Relaxed structures from a DFT study of these cases:
- the reaction Hf* + pyridine(g) → Hf(py)* (py = pyridine) at a top Hf atom (originally bonded to 6 F) on amorphous HfOF2
- the reaction Hf(py)* + 4 F* → Hf vacancy + HfF4(py)(g) (py = pyridine) at a top Hf atom (originally bonded to 6 F) on amorphous HfOF2
- the reaction Hf* + 4 F* → Hf vacancy + HfF4(g) at a top Hf atom (originally bonded to 6 F) on amorphous HfOF2
- the reaction Hf* + 4 F* + pyridine(g) → Hf vacancy + HfF4(py)(g) (py = pyridine) at a top Hf atom (originally bonded to 6 F) on amorphous HfOF2
- a top Hf atom (originally bonded to 6 F) carrying 1 py (py = pyridine) on amorphous HfOF2

They can include metastable forms and reference structures, such as a clean host or a free molecule. Learned potentials proposed many of the starting structures, and made any amorphous part.

A slab (C5F52H5Hf26NO26), relaxed in r2SCAN+rVV10 with the first 36 atoms held:
115
Lattice="11.8 0 0 0 11.8 0 0 0 32.5" pbc="T T F"
F 8.302 3.018 6
F 3.425 2.494 6.614
F 1.346 1.052 7.099
F 0.21 4.776 7.08
F 6.943 0.965 7.198
F 10.165 1.207 7.404
F 5.303 10.45 7.397
O 11.278 10.572 7.471
O 2.032 9.123 7.688
Hf 8.49 2.426 7.787
F 11.496 7.227 7.981
Hf 2.991 1.745 8.289
F 5.58 5.36 8.307
F 3.144 11.524 8.331
F 10.253 3.521 8.374
Hf 11.736 0.439 8.486
Hf 0.27 9.194 8.462
Hf 3.799 9.376 8.499
O 4.122 7.472 8.623
O 7.626 3.801 8.783
Hf 11.379 5.32 8.775
F 4.939 1.356 8.904
F 7.758 10.149 8.856
Hf 6.371 11.631 8.862
F 3.465 3.66 9.016
F 1.748 5.72 8.99
F 9.46 5.774 9.131
O 8.056 1.02 9.328
O 1.35 1.747 9.431
Hf 3.831 5.732 9.371
F 10.28 8.85 9.618
Hf 7.201 5.455 9.745
O 7.505 7.398 9.68
O 0.691 10.729 9.743
O 5.174 10.18 9.813
O 10.751 1.074 10.111
F 0.128 4.133 10.292
F 2.727 9.26 10.292
Hf 8.413 8.898 10.499
F 11.488 6.655 10.577
O 5.39 5.482 10.72
F 6.255 0.185 10.896
F 9.171 10.896 10.957
Hf 8.946 1.128 11.11
F 3.416 11.631 11.1
Hf 0.349 2.273 11.215
F 3.128 6.309 11.185
F 9.819 2.923 11.333
F 7.26 2.493 11.514
F 8 5.128 11.574
Hf 1.565 10.542 11.618
O 2.18 2.958 11.738
F 4.779 8.176 11.657
O 7.031 9.589 11.792
Hf 5.052 10.341 11.856
O 0.436 9.018 12.142
F 4.767 2.515 12.165
O 9.209 8.145 12.184
O 0.828 0.514 12.251
Hf 11.132 7.362 12.471
Hf 4.901 6.261 12.562
F 7.824 0.592 12.804
F 10.237 0.789 12.81
O 3.15 10.058 12.897
F 5.29 0.235 13.142
O 11.682 2.949 13.095
O 10.041 5.618 13.136
O 6.731 6.894 13.146
F 6.125 4.461 13.152
Hf 6.416 1.993 13.307
O 0.72 6.087 13.332
Hf 3.122 3.056 13.353
O 3.566 4.981 13.437
Hf 7.493 8.765 13.621
Hf 8.056 5.388 13.815
O 5.567 9.475 13.789
F 7.991 3.131 13.921
F 8.814 10.358 13.993
O 3.98 7.281 14.125
Hf 11.787 1.071 14.151
Hf 11.365 4.566 14.278
F 2.062 1.588 14.358
F 10.956 8.152 14.431
F 4.876 2.468 14.583
Hf 3.71 9.218 14.569
F 1.732 4.054 14.661
Hf 2.307 6.226 14.711
F 8.542 7.264 14.698
O 0.631 11.072 14.779
F 7.052 0.731 15.079
O 1.854 8.278 15.081
F 10.085 0.53 15.245
F 9.599 4.569 15.272
F 11.528 2.627 15.498
F 7.081 5.186 15.458
Hf 0.255 9.401 15.621
F 7.31 9.548 15.608
F 0.368 5.749 15.78
Hf 8.457 11.257 15.94
F 10.107 9.987 16.216
F 3.784 10.256 16.175
F 3.015 5.75 16.411
H 7.112 2.552 16.485
N 8.679 1.416 17.207
C 7.962 2.545 17.151
F 0.665 9.489 17.467
F 8.053 10.744 17.717
H 7.675 4.554 17.789
C 8.277 3.665 17.902
C 9.736 1.371 18.036
H 10.286 0.436 18.075
C 9.38 3.62 18.738
C 10.122 2.447 18.809
H 9.662 4.486 19.323
H 10.992 2.364 19.445

A slab (C5F52H5Hf26NO26), relaxed in r2SCAN+rVV10 with the first 36 atoms held:
115
Lattice="11.8 0 0 0 11.8 0 0 0 32.5" pbc="T T F"
F 8.302 3.018 6
F 3.425 2.494 6.614
F 1.346 1.052 7.099
F 0.21 4.776 7.08
F 6.943 0.965 7.198
F 10.165 1.207 7.404
F 5.303 10.45 7.397
O 11.278 10.572 7.471
O 2.032 9.123 7.688
Hf 8.49 2.426 7.787
F 11.496 7.227 7.981
Hf 2.991 1.745 8.289
F 5.58 5.36 8.307
F 3.144 11.524 8.331
F 10.253 3.521 8.374
Hf 11.736 0.439 8.486
Hf 0.27 9.194 8.462
Hf 3.799 9.376 8.499
O 4.122 7.472 8.623
O 7.626 3.801 8.783
Hf 11.379 5.32 8.775
F 4.939 1.356 8.904
F 7.758 10.149 8.856
Hf 6.371 11.631 8.862
F 3.465 3.66 9.016
F 1.748 5.72 8.99
F 9.46 5.774 9.131
O 8.056 1.02 9.328
O 1.35 1.747 9.431
Hf 3.831 5.732 9.371
F 10.28 8.85 9.618
Hf 7.201 5.455 9.745
O 7.505 7.398 9.68
O 0.691 10.729 9.743
O 5.174 10.18 9.813
O 10.751 1.074 10.111
F 0.135 4.131 10.292
F 2.728 9.264 10.294
Hf 8.415 8.901 10.484
F 11.486 6.656 10.578
O 5.389 5.479 10.719
F 6.228 0.199 10.89
F 9.187 10.897 10.951
Hf 8.946 1.126 11.113
F 3.404 11.635 11.1
Hf 0.353 2.27 11.223
F 3.13 6.306 11.186
F 9.823 2.921 11.33
F 7.279 2.478 11.572
F 7.992 5.128 11.574
F 4.779 8.174 11.646
Hf 1.554 10.546 11.622
O 2.192 2.927 11.753
O 7.032 9.608 11.766
Hf 5.037 10.343 11.846
O 0.43 9.02 12.15
F 4.803 2.519 12.209
O 9.206 8.157 12.176
O 0.803 0.506 12.268
Hf 11.126 7.361 12.469
Hf 4.911 6.258 12.561
F 7.812 0.532 12.785
F 10.211 0.806 12.841
O 3.139 10.063 12.902
O 11.676 2.957 13.097
O 10.03 5.636 13.146
O 6.743 6.92 13.135
F 5.271 0.215 13.155
F 6.115 4.527 13.186
O 0.715 6.088 13.327
Hf 6.437 1.938 13.365
Hf 3.136 3.046 13.369
O 3.561 4.978 13.432
Hf 7.498 8.783 13.578
Hf 8.043 5.403 13.842
O 5.563 9.47 13.755
F 7.955 3.154 13.962
F 8.863 10.331 14.016
O 3.986 7.276 14.122
Hf 11.762 1.079 14.174
Hf 11.354 4.572 14.282
F 2.045 1.59 14.366
F 10.956 8.156 14.437
F 4.874 2.438 14.608
Hf 3.723 9.207 14.56
F 1.732 4.057 14.666
Hf 2.309 6.216 14.7
F 8.543 7.318 14.708
O 0.609 11.083 14.815
F 7.094 0.692 15.065
O 1.864 8.283 15.067
F 10.054 0.535 15.293
F 9.591 4.59 15.281
F 11.515 2.645 15.496
F 7.088 5.295 15.494
Hf 0.272 9.385 15.618
F 7.246 9.588 15.565
F 0.37 5.768 15.772
Hf 8.485 11.198 15.98
F 3.878 10.178 16.207
F 10.104 9.942 16.269
F 3.012 5.773 16.413
H 8.51 8.226 17.11
F 8.46 0.755 17.318
F 0.659 9.401 17.472
C 8.054 8.695 17.972
N 7.954 10.037 17.952
H 7.677 6.854 18.974
C 7.582 7.93 19.02
C 7.387 10.651 19.001
H 7.344 11.73 18.95
C 6.972 8.567 20.092
C 6.881 9.95 20.083
H 6.568 7.993 20.915
H 6.417 10.492 20.895

A slab (C5F52H5Hf26NO26), relaxed in r2SCAN+rVV10 with the first 36 atoms held:
115
Lattice="11.8 0 0 0 11.8 0 0 0 32.5" pbc="T T F"
F 8.302 3.018 6
F 3.425 2.494 6.614
F 1.346 1.052 7.099
F 0.21 4.776 7.08
F 6.943 0.965 7.198
F 10.165 1.207 7.404
F 5.303 10.45 7.397
O 11.278 10.572 7.471
O 2.032 9.123 7.688
Hf 8.49 2.426 7.787
F 11.496 7.227 7.981
Hf 2.991 1.745 8.289
F 5.58 5.36 8.307
F 3.144 11.524 8.331
F 10.253 3.521 8.374
Hf 11.736 0.439 8.486
Hf 0.27 9.194 8.462
Hf 3.799 9.376 8.499
O 4.122 7.472 8.623
O 7.626 3.801 8.783
Hf 11.379 5.32 8.775
F 4.939 1.356 8.904
F 7.758 10.149 8.856
Hf 6.371 11.631 8.862
F 3.465 3.66 9.016
F 1.748 5.72 8.99
F 9.46 5.774 9.131
O 8.056 1.02 9.328
O 1.35 1.747 9.431
Hf 3.831 5.732 9.371
F 10.28 8.85 9.618
Hf 7.201 5.455 9.745
O 7.505 7.398 9.68
O 0.691 10.729 9.743
O 5.174 10.18 9.813
O 10.751 1.074 10.111
F 0.131 4.131 10.292
F 2.729 9.262 10.295
Hf 8.413 8.901 10.489
F 11.49 6.658 10.577
O 5.389 5.479 10.719
F 6.251 0.186 10.894
F 9.173 10.898 10.954
Hf 8.94 1.13 11.113
F 3.414 11.631 11.098
Hf 0.348 2.27 11.22
F 3.129 6.303 11.187
F 9.817 2.925 11.327
F 7.261 2.483 11.547
F 7.995 5.129 11.572
Hf 1.563 10.545 11.62
O 2.183 2.944 11.748
F 4.777 8.175 11.654
O 7.031 9.595 11.779
Hf 5.048 10.343 11.852
F 4.782 2.516 12.194
O 9.208 8.152 12.178
O 0.437 9.021 12.152
O 0.823 0.509 12.265
Hf 11.129 7.361 12.468
Hf 4.908 6.254 12.559
F 7.825 0.574 12.806
F 10.236 0.798 12.806
O 3.148 10.072 12.91
F 5.289 0.224 13.147
O 11.677 2.956 13.096
O 10.042 5.629 13.139
O 6.734 6.905 13.138
F 6.12 4.485 13.167
O 0.72 6.097 13.333
Hf 6.427 1.975 13.351
Hf 3.127 3.052 13.364
O 3.565 4.982 13.444
Hf 7.502 8.767 13.597
Hf 8.05 5.391 13.835
O 5.569 9.469 13.775
F 7.982 3.146 13.938
F 8.841 10.343 13.999
O 3.972 7.286 14.111
Hf 11.77 1.08 14.163
Hf 11.356 4.571 14.284
F 2.052 1.592 14.367
F 10.95 8.167 14.432
F 4.861 2.446 14.598
Hf 3.725 9.203 14.566
F 1.73 4.063 14.669
Hf 2.304 6.222 14.708
F 8.548 7.29 14.693
O 0.617 11.081 14.82
F 7.063 0.712 15.077
O 1.861 8.295 15.095
F 10.052 0.538 15.231
F 9.592 4.583 15.273
F 11.524 2.637 15.493
F 7.072 5.252 15.466
Hf 0.254 9.392 15.622
F 7.283 9.561 15.592
F 0.369 5.77 15.775
Hf 8.469 11.239 15.955
F 10.091 9.98 16.269
F 3.972 10.107 16.254
F 3.011 5.788 16.422
F 8.585 0.805 17.279
F 0.62 9.437 17.487
H 5.915 10.005 17.466
N 7.914 10.236 17.976
C 6.649 9.884 18.254
H 9.854 10.409 18.667
C 8.848 10.104 18.928
C 6.28 9.382 19.49
H 5.247 9.113 19.663
C 8.558 9.594 20.179
C 7.251 9.225 20.467
H 9.35 9.489 20.908
H 6.995 8.819 21.438
